orthorhombic KCuHfS3 (space group Cmcm) was studied in r²SCAN, where its first-step mass loss due to S release equals 5.7 %.
Within rev-vdW-DF2, monoclinic Na2ZrS3 (space group P21/m) is found to have a first-step mass loss due to S release of 13.7 %.
monoclinic Yb2GeS4 (space group P21/m) was studied in r²SCAN, where its first-step mass loss due to S release equals 7.8 %.
rhombohedral YInS2 (space group R-3m) was studied in r2SCAN+rVV10, where its first-step mass loss due to S release equals 6.0 %.